Simulation summary

When Hf5Sc2N3 (space group R-3m, #166) is calculated with PET-MAD-S 1.6 (machine-learned potential), the second-order elastic constant C44 is 74.08 GPa, the ν_VRH is 0.210, the polycrystalline P-wave velocity is 4.824 km s⁻¹, the speed of sound (shear waves, polycrystal) is 2.924 km s⁻¹ and the Θ_D (elastic) is 377.9 K. We ran SevenNet-l3i5 (machine-learned potential) on Ti2MnCdC (space group P4/mmm, #123) and found that its second-order elastic constant C44 is 53.89 GPa, its highest Γ-point phonon frequency of the simulation cell is 857.6 cm^-1, its ν_VRH is 0.338, its polycrystalline P-wave velocity is 5.740 km s⁻¹, its speed of sound (shear waves, polycrystal) is 2.843 km s⁻¹ and its Θ_D (elastic) is 393.9 K. We ran SevenNet-l3i5 (machine-learned potential) on MgB2O4 (space group I4/m) and found that its second-order elastic constant C44 is 21.26 GPa, its ν_VRH is 0.120, its polycrystalline P-wave velocity is 6.569 km s⁻¹, its speed of sound (shear waves, polycrystal) is 4.315 km s⁻¹ and its Θ_D (elastic) is 652.4 K. When Ca2MnCl6 (space group R-3, #148) is calculated with BEEF-vdW, the second-order elastic constant C44 is 3.60 GPa, the maximum spin magnetic moment on a single atom is 4.509 μB and the ν_VRH is 0.284. When TaV2Mo2Si10 (space group I4/mmm, #139) is calculated with MACE-MPA-0 (machine-learned potential), the second-order elastic constant C44 is 143.2 GPa, the ν_VRH is 0.238, the polycrystalline P-wave velocity is 8.149 km s⁻¹, the speed of sound (shear waves, polycrystal) is 4.779 km s⁻¹ and the Θ_D (elastic) is 663.4 K. When strontium indium oxide (space group R-3m, #166) (keeping the SrBi2O4 lattice) is calculated with r2SCAN+D3(BJ) (remark: doubtful: a control may not isolate what it is meant to, or may not be quite as described), the second-order elastic constant C44 is 30.32 GPa. When Sr2AgGa (space group R3m, #160) is calculated with PET-OMat-S (machine-learned potential), the second-order elastic constant C44 is 5.20 GPa, the ν_VRH is 0.319, the polycrystalline P-wave velocity is 2.767 km s⁻¹, the speed of sound (shear waves, polycrystal) is 1.426 km s⁻¹ and the Θ_D (elastic) is 143.8 K. We ran DFT-PBEsol on ordered HgS0.5Te0.5 (space group I-42d, #122) and found that its second-order elastic constant C44 is 22.54 GPa, its ν_VRH is 0.367, its polycrystalline P-wave velocity is 2.973 km s⁻¹, its speed of sound (shear waves, polycrystal) is 1.364 km s⁻¹ and its Θ_D (elastic) is 147.7 K. When Ni6CuCo (space group P4/mmm, #123) is calculated with MACE-MPA-0 (machine-learned potential), the second-order elastic constant C44 is 131.6 GPa, the ν_VRH is 0.296, the polycrystalline P-wave velocity is 6.088 km s⁻¹, the speed of sound (shear waves, polycrystal) is 3.275 km s⁻¹ and the Θ_D (elastic) is 488.9 K. We ran PET-MAD-S 1.6 (machine-learned potential) on SrPbW2S8 (space group I-4) and found that its second-order elastic constant C44 is 13.03 GPa, its ν_VRH is 0.349, its polycrystalline P-wave velocity is 3.407 km s⁻¹, its speed of sound (shear waves, polycrystal) is 1.639 km s⁻¹ and its Θ_D (elastic) is 185.8 K. When HfIrGa5 (space group P4/mmm, #123) is calculated with PET-MAD-S 1.6 (machine-learned potential), the second-order elastic constant C44 is 42.12 GPa, the ν_VRH is 0.306, the polycrystalline P-wave velocity is 3.939 km s⁻¹, the speed of sound (shear waves, polycrystal) is 2.081 km s⁻¹ and the Θ_D (elastic) is 269.8 K. We ran PET-OMAD-S (machine-learned potential) on CsYCdCl6 (space group P312, #149) and found that its second-order elastic constant C44 is 5.55 GPa, its ν_VRH is 0.339, its polycrystalline P-wave velocity is 2.594 km s⁻¹, its speed of sound (shear waves, polycrystal) is 1.280 km s⁻¹ and its Θ_D (elastic) is 131.8 K. When YbFeIn5 (space group P4/mmm, #123) is calculated with MACE-MPA-0 (machine-learned potential) (remark: not the ground state), the second-order elastic constant C44 is 29.81 GPa, the ν_VRH is 0.284, the polycrystalline P-wave velocity is 3.314 km s⁻¹, the speed of sound (shear waves, polycrystal) is 1.821 km s⁻¹ and the Θ_D (elastic) is 211.7 K. We ran MACE-MPA-0 (machine-learned potential) on La2NiGa4Ge2 (space group I4/mmm, #139) and found that its second-order elastic constant C44 is 31.22 GPa, its ν_VRH is 0.257, its polycrystalline P-wave velocity is 4.171 km s⁻¹, its speed of sound (shear waves, polycrystal) is 2.386 km s⁻¹ and its Θ_D (elastic) is 285.5 K. When YPt5As (space group P4/mmm, #123) is calculated with PET-OMat-S (machine-learned potential), the second-order elastic constant C44 is 50.99 GPa, the ν_VRH is 0.352, the polycrystalline P-wave velocity is 3.969 km s⁻¹, the speed of sound (shear waves, polycrystal) is 1.895 km s⁻¹ and the Θ_D (elastic) is 245.0 K. We ran PET-OMAD-S (machine-learned potential) on Y3Rh2Pt (space group P4/mmm, #123) (keeping the Sc3Rh2Pt lattice) and found that its second-order elastic constant C44 is 77.21 GPa, its ν_VRH is 0.409, its polycrystalline P-wave velocity is 5.116 km s⁻¹, its speed of sound (shear waves, polycrystal) is 2.011 km s⁻¹ and its Θ_D (elastic) is 266.4 K.